DFT results

antiperovskite Li3OBr (space group Pm-3m), neutral Li interstitial, 40-atom cell by GGA-PBEsol -> maximum host-atom displacement Δr_max 0.937 Å
Bi₂Sb₂Se₃Te₃ (space group Pm, no. 6) by r²SCAN+D4 (remark: doubtful: it includes the strain energy of another functional's geometry) -> heat of formation -0.24 eV per atom
GeC, two-dimensional crystal by GGA-PBE -> electron affinity (EA) 2.78 eV
TiSi2-type TiGe₂, (100) facet, 3.7 Å thick film by DFT-LDA -> avg. NN distance r_NN 2.492 Å, vertical distance between the film's topmost and bottommost nuclei 2.362 Å, shortest interatomic distance 2.425 Å
LaAc (space group P4/mmm) by PBEsol+SOC (remark: doubtful: it includes the strain energy of another functional's geometry) -> ΔE_mix vs. Fm3̄m Ac and Fm3̄m La 2.507 meV per atom
IrRhO4 (space group Cmmm) by GGA-PBE -> compression modulus 250 GPa
Pt₂SSe₃ (space group P3m1, no. 156), antimony at the selenium position (site 1 of 6), 1 out of 18 by PBE+D3(BJ) (remark: doubtful: the average over energy may be far from the value at the Fermi level itself, and can even change the other way) -> DOS within ~0.4 eV of E_F 0.233 states/eV per atom
Ta₂WMoN₄ (space group Cm, no. 8), (010) facet, 7.6 Å thick film by r²SCAN -> vacuum work function 3.79 eV
alpha-CsCl (space group Pm3̄m, no. 221), (110) facet, 8.6 Å thick film by TPSS -> electron affinity (EA) 0.83 eV
InAl₃O₆ (space group R3, no. 146), nitrogen at the oxygen position (4-fold site), dopant: N, 16.7% by HSE -> computed highest occupied to lowest unoccupied eigenvalue gap 2.175 eV, net spin magnetisation per cell 1 μB, highest spin magnetic moment among all atomic sites 0.562 μB
β-Ga₂Se₃ (space group Cc, no. 9), germanium at the gallium position (site 1 of 2), dopant: Ge, 8.33% by DFT-LDA -> computed largest spacing between adjacent energy levels near the Fermi level 0.376 eV, computed highest occupied to lowest unoccupied eigenvalue gap 0.000 eV; vs measured: undoped Ga2Se3 (β, Cc): band gap 2.04 eV (77 K, indirect, electroabsorption)
Cu₃Al₄ (space group C2/m, no. 12) by PET-MAD-S 1.6 (machine-learned potential) -> polycrystalline shear modulus in the Voigt-Reuss-Hill approximation 37.93 GPa, Hill Young's modulus E_H 101.6 GPa
TlGaSeTe, arsenic at the tellurium position in a sheet, dopant: As, 25% by GGA-PBEsol -> DOS within ~0.4 eV of E_F 0.148 states/eV per atom
Mg2CdZnO4 (space group Pm) by r²SCAN -> average electron effective mass 0.28 m0
W₂Mo₂S₃Se₅ (space group P3m1, no. 156), bismuth at the tungsten position (next to 6 Se), 1 out of 6 by PBE+D3(BJ) -> substitution energy 5.15 eV
TaTi₂C₃ (space group Immm, no. 71), (010) facet, 4.4 Å thick film by GGA-PBE -> computed band gap E_g 0.00 eV
CdHgZnS₃ (space group P3m1, no. 156), (112̄0) facet, 4.0 Å thick film by HSE06@PBE -> electron affinity (EA) 3.67 eV
ScAlN₂ (space group P4/mmm, no. 123), (110) facet, 6.5 Å thick film by GGA-PBEsol (remark: doubtful: it includes the strain energy of another functional's geometry) -> E_surf 1.22 J/m²
α-Si₃N₄, oxygen at the nitrogen position (site 3 of 4), 1 out of 16 by GGA-PBE -> a 7.836 Å, lattice constant c 5.714 Å, average distance from the dopant site to its 3 nearest neighbors 1.921 Å, volumetric strain based on volume per atom 1.405 %
GeSiO₄ (space group P4̄2₁m, no. 113), (100) facet, 6.5 Å thick film by GGA-PBE -> E_surf 0.85 J/m²
IrAl3 (space group Pm-3m), Mn substituting for Ir, 1 in 8 by GGA-PBEsol -> DOS within ~0.4 eV of E_F 0.347 states/eV per atom, spin polarization near E_F -14.77 %, net spin magnetisation per cell 1.882 μB, highest spin magnetic moment among all atomic sites 2.031 μB
Ga₄AlP₅ (space group R3m, no. 160) by GGA-PBEsol -> a 3.851 Å, lattice constant c 47.15 Å, volumetric mass density 3.791 g/cm³, avg. NN distance r_NN 2.356 Å, shortest interatomic distance 2.354 Å
wurtzite BAs (space group P63mc), P substituting for As, 1 in 18 by GGA-PBE -> a 3.378 Å, lattice constant c 5.591 Å, average distance from the dopant site to its 4 nearest neighbors 1.996 Å, volumetric strain based on volume per atom -0.943 %
SnO (space group Pmn2₁, no. 31), with +2.4% equibiaxial strain applied parallel to (010) by rVV10 -> a 3.491 Å, lattice constant b 5.811 Å, lattice constant c 4.021 Å
MoSi4C5 (space group P3m1), Ga substituting for Si (site 4 of 4), 1 in 16 by SevenNet-l3i5 (machine-learned potential) -> substitution energy 1.43 eV
alpha-Co, (101̄0) facet, 6.5 Å thick film by GGA-PBE -> E_surf 2.28 J/m²; vs measured: Co (β (HCP), P63/mmc): mean surface energy 2.1 J/m²
orthorhombic Sb₂Se₃ (space group Pnma, no. 62), two-dimensional crystal, 1-layer slab by DFT-LDA -> computed E_g (direct) 0.774 eV; vs measured: bulk Sb2Se3 (orthorhombic, Pnma): smallest direct gap 1.17 eV (298 K)
Ga2AlN2P (space group P3m1), neutral Ga vacancy (site 2 of 4), 36-atom cell, from the pure elements by SevenNet-0 (machine-learned potential) -> formation energy E_f 1.89 eV
HfTiO₄ (space group P2₁/m, no. 11), (010) facet, 7.7 Å thick film by HSE03 -> IP 8.35 eV
HfTi₂VO₈ (space group Cmmm, no. 65), neutral oxygen vacancy (next to 1 Hf, 1 Ti and 1 V), 24-atom supercell by DFT-LDA -> net spin magnetisation per cell 3.999 μB
TaNbP₂ (space group Imm2, no. 44), (100) facet, 6.6 Å thick film by GGA-PBE -> avg. NN distance r_NN 2.482 Å, vertical distance between the film's topmost and bottommost nuclei 5.086 Å, shortest interatomic distance 2.459 Å
Hf₂TiS₆ (space group C2/m, no. 12), two-dimensional crystal, 2-layer stack by PBE+D3(BJ) -> IP 6.13 eV